First-principles data

[mBJ] AlTaO4 (I41md): hole mass (harmonic mean over directions) = 1.957 m_e
[PBEsol] LuScY2O6 (Cm) (remark: doubtful): hole mass (harmonic mean over directions) = 1.358 m_e
[PBEsol] AlB2N3 (I-4m2) (remark: doubtful): hole mass (harmonic mean over directions) = 0.784 m_e
[LDA] GeP (C2/m), free-standing 2D crystal, 2 layers: hole mass (harmonic mean over directions) = 0.367 m_e
[PBE+D3] Al3InSb2As2 (Cmm2): hole mass (harmonic mean over directions) = 0.158 m_e, shear modulus (Hill average) = 30.90 GPa, Young's modulus (Hill average) = 78.52 GPa, highest zone-centre vibration of the computed cell = 348.9 cm⁻¹, energy of mixing from Al3InSb4 and Al3InAs4 in the P-43m structure = 29.88 meV/atom
[LDA] ordered Cd0.25Zn0.75O (Amm2): hole mass (harmonic mean over directions) = 0.291 m_e
[optB88-vdW] BaSc2B2O7 (R32): hole mass (harmonic mean over directions) = 2.622 m_e
[PBE] ordered Sc0.5In0.5N (R-3m): hole mass (harmonic mean over directions) = 0.422 m_e, shear modulus (Hill average) = 110.9 GPa, Young's modulus (Hill average) = 275.8 GPa, elastic constant C11 = 354.2 GPa, elastic constant C12 = 102.4 GPa
[GLLB-SC] gamma-GaSe, free-standing 2D crystal, 1 layer: hole mass (harmonic mean over directions) = 3.033 m_e
[PBE] Lu2Si4TaNbO16 (P-4m2): hole mass (harmonic mean over directions) = 2.484 m_e
[GLLB-SC] MoSeTe (C2/m): hole mass (harmonic mean over directions) = 1.629 m_e
[PBEsol] stannite Cu2ZnGeS4: hole mass (harmonic mean over directions) = 0.247 m_e
[PBEsol] GdFeO3-type BaZrS3: hole mass (harmonic mean over directions) = 0.410 m_e
[PBE] ScIn2Al2GaN6 (Cm): hole mass (harmonic mean over directions) = 0.905 m_e, shear modulus (Hill average) = 68.29 GPa, Young's modulus (Hill average) = 178.2 GPa, highest zone-centre vibration of the computed cell = 705.2 cm⁻¹, energy of mixing from ScIn2Ga3N6 and ScIn2Al3N6 in the Cm structure = -4.921 meV/atom, Poisson's ratio (Hill average) = 0.305
[PBE+D3(BJ)] BiTeI (P63mc): hole mass (harmonic mean over directions) = 0.648 m_e
[PBE] Hf2SnSiO8 (Pm): hole mass (harmonic mean over directions) = 1.911 m_e